compound; space group; system; functional; remark; surface energy [J/m2]
AuLaN; No. 129; (100) surface, film thickness 7.3 Å; TM; doubtful: it includes the strain energy of another functional's geometry; 1.42
InAuSb; No. 216; (110) surface, film thickness 7.1 Å; DFT-LDA; doubtful: it includes the strain energy of another functional's geometry; 0.55
rutile MoO2; P42/mnm; (110) surface, 13.9 Å film; HSE06 hybrid DFT; doubtful: it includes the strain energy of another functional's geometry; 1.33
MgPtPdGe; F-43m; (110) surface, 4.4 Å film; HSE06 hybrid DFT; doubtful: it includes the strain energy of another functional's geometry; 0.79
Al8CuRu3; No. 71; (010) surface, film thickness 12.5 Å; r2SCAN meta-GGA; -; 1.68
In2Mg; No. 15; (001) surface, film thickness 20.6 Å; vdW-DF3-opt2; doubtful: it includes the strain energy of another functional's geometry; 0.62
Ag5Ga4; I4/mmm; (110) surface, 14.0 Å film; HSE06 hybrid DFT; doubtful: it includes the strain energy of another functional's geometry; 0.47
HfCs2Cl4Br2; No. 12; (100) surface, film thickness 6.4 Å; HSE06 hybrid DFT; -; 0.09